Simulation summary

Calculations on Ba₂CeUS₆ [P2₁/c] with HSE yield a calculated band gap of 2.27 eV.
With r²SCAN, we obtain for SrAu₃In₄ [P4/mmm] a shear modulus of 22.5 GPa, a Young's modulus of 61.0 GPa, a Poisson ratio of 0.35, a density of 9.68 g/cm³, a hydrostatic bulk modulus of 69.6 GPa and a universal anisotropy index of 0.16.
With r²SCAN, we obtain for double perovskite Ba₂MgTeO₆ an electrons per atom (filled shells, Ba 5p) of 5.9, a band centre from the valence band top (filled shells, Ba 5p) of -10.12 eV, an electrons per atom (filled shells, Te 5s) of 0.7, a band centre from the valence band top (filled shells, Te 5s) of -9.10 eV, an electrons per atom (filled shells, Te 5p) of 1.2 and a band centre from the valence band top (filled shells, Te 5p) of -5.07 eV.
With r2SCAN+rVV10, we obtain for C₁₃H₁₁NO₅ [P1̄] a mean Bader charge (C) of 0.38 e, a mean Bader charge (H) of 0.24 e, a mean Bader charge (O) of -1.25 e and a mean Bader charge (N) of -1.37 e.
Calculations on SrAg₂Au₄ [I4/mmm] with r²SCAN yield an electrons per atom (filled shells, Ag 4d) of 9.9, a band centre from the Fermi level (filled shells, Ag 4d) of -4.54 eV, an electrons per atom (filled shells, Au 5d) of 9.8 and a band centre from the Fermi level (filled shells, Au 5d) of -4.28 eV.
Calculations on PdCuSn₄ [I4/mcm] with r²SCAN yield a resistivity times mean free path along worst axis of 18.0 ×10⁻¹⁶ Ω m².
With r²SCAN, we obtain for Fe₃Co [Cmmm] an absorption of a small sphere in water (400 to 700 nm) of 14 μm²/μm³ and an absorption of a small sphere in water (700 to 1350 nm) of 5.9 μm²/μm³.
Calculations on Zr2Rh2Al [Immm] with r²SCAN yield a unscreened plasma energy of free electrons of 4.34 eV, a least unscreened plasma energy over polarisations of 3.15 eV, a lowest plasmon of 13.98 eV, a plasmonic quality −ε1/ε2 at 633 nm of 0.03, a sunlight absorbed by an opaque piece of 43 % and a daylight through a 10 nm film of 30 %.
Calculations on Sc₄PS₃ [Cmmm] with r²SCAN yield a states at the Fermi level per eV per atom of its element (Sc 3d) of 0.78, a states at the Fermi level per eV per atom of its element (P 3p) of 0.055 and a states at the Fermi level per eV per atom of its element (S 3p) of 0.064.
With r²SCAN, we obtain for SrMgCu2Ga2 [P-3m1] a states at the Fermi level per eV per atom of its element (Sr 4d) of 0.49, a states at the Fermi level per eV per atom of its element (Cu 3d) of 0.082, a states at the Fermi level per eV per atom of its element (Ga 4s) of 0.036 and a states at the Fermi level per eV per atom of its element (Ga 4p) of 0.54.
Calculations on CaIBr [P21/m] with r2SCAN+SOC yield a valence spin splitting of 0.00 meV, a valence spin splitting coefficient α of 0.00 eV Å, a conduction spin splitting of 0.00 meV and a conduction spin splitting coefficient α of 0.00 eV Å.
With HSE, we obtain for Co2Ni3As2 [Ibam] a calculated band gap of 0.00 eV.
Calculations on Ba₃CaGa₃ [P6₃/mmc] with r²SCAN yield a states at the Fermi level per eV per atom of its element (Ba 5d) of 0.77, a states at the Fermi level per eV per atom of its element (Ca 3d) of 0.30, a states at the Fermi level per eV per atom of its element (Ga 4s) of 0.012 and a states at the Fermi level per eV per atom of its element (Ga 4p) of 0.46.
Calculations on Y₆C₃TeS₂ [C2/m] with r²SCAN yield a volume of 20.2 Å³ per atom.
With r2SCAN+U, we obtain for TlPuBr₅ [C2/c] an energy of formation of -1.39 eV per atom.
With r²SCAN, we obtain for BaTa₂Nb₂O₆ [P4/mmm] a bulk modulus of 217 GPa.
Calculations on Ba₄Ag [I4/m] with r²SCAN yield a volume of 51.9 Å³ per atom.
Calculations on Na₃Ag₅F₈ [R3̄m] with r²SCAN yield an energy of formation of -1.81 eV per atom.
Calculations on NbWMo [P3m1] with r²SCAN yield a states at the Fermi level per eV per atom of its element (Nb 4d) of 0.40, a states at the Fermi level per eV per atom of its element (W 5d) of 0.33 and a states at the Fermi level per eV per atom of its element (Mo 4d) of 0.34.
With r²SCAN, we obtain for BaRh₃ [R3̄m] an interband ε2 (3 eV) of 13 and an interband ε2 (5 eV) of 6.8.
With r²SCAN, we obtain for SrCuAsSe₃ [P2₁/m] an energy above hull of 96 meV/atom, a cohesive energy of 3.50 eV/atom and a density of 5.39 g/cm³.
Calculations on ScZnGaAl [Pmmm] with r²SCAN yield a bulk modulus of 91 GPa.
Calculations on TaNbCSe₂ [P3m1] with HSE yield a calculated band gap with spin-orbit coupling of 0.00 eV.
With r²SCAN, we obtain for NbPd₆Al [P4/mmm] a reflectance (450 nm) of 63 %, a reflectance (550 nm) of 66 %, a reflectance (633 nm) of 59 % and a reflectance (650 nm) of 59 %.